| formula | space group | functional | wavelength at the reflectance minimum [nm] | reflectivity at the dip [%] |
|---|---|---|---|---|
| Rb$_2$Te$_2$Se$_3$ | C2/m | r2SCAN+rVV10 | 390 | 15 |